C₁₀H₈ClN₃ in P1̄ by SevenNet-l3i5+D3(BJ) (machine-learned potential) → E_form -0.09 eV/atom
MnMo₃Ga₄ in P4/mmm by DFT-PBEsol (remark: not the ground state) → E_form 0.08 eV/atom
CaSnZn₂O₄ in P2/m by MS-B86bl (remark: doubtful: it includes the strain energy of another functional's geometry) → E_form -1.36 eV/atom
InAl₄P₄As in R3m by PET-OMat-S (machine-learned potential) → E_form -0.50 eV/atom